| formula | space group | functional | result |
|---|---|---|---|
| SrCu2Ge | R-3m | MACE-MPA-0 (machine-learned potential) | frequency of the lowest Γ-point optical mode (negative values denote imaginary frequencies) 46.53 cm^-1 |
| MgHg2Zn2Se5 | I-4m2 | r2SCAN meta-GGA | frequency of the lowest Γ-point optical mode (negative values denote imaginary frequencies) 20.84 cm^-1; lattice thermal conductivity at 300 K, averaged over x, y and z 1.481 W/mK; κL perpendicular to c at 300 K 1.812 W/mK; orientation-averaged phonon thermal conductivity at 300 K for isotopically pure material 1.505 W/mK |
| HgPbS2 | P-4m2 | DFT (PBEsol) | frequency of the lowest Γ-point optical mode (negative values denote imaginary frequencies) 16.98 cm^-1 |
| ReNi2 | Cmcm | HISS | frequency of the lowest Γ-point optical mode (negative values denote imaginary frequencies) 121.5 cm^-1 |